Simulation summary

When gaseous Ba(hfac)2 (hfac: hexafluoroacetylacetonato) is calculated with PBE0-D3(BJ), the Ba-O distance (centre to ligand) is 2.558 Å, the intrinsic atomic orbital charge on the central Ba is 1.89 e and the Bader charge on the central Ba is 1.74 e. When gaseous Ba(OH)2⁺ (doublet, cation of: dihydroxobarium) is calculated with ωB97X-D3(BJ), the Ba-O distance (center to ligand) is 2.314 Å and the O-Ba-O angle is 57 degrees. We ran PBE0-D3(BJ) on gaseous Ba(acac)2 (acac: acetylacetonato) and found that its Ba-O distance (centre to ligand) is 2.534 Å, its intrinsic atomic orbital charge on the central Ba is 1.89 e and its Bader charge on the central Ba is 1.71 e.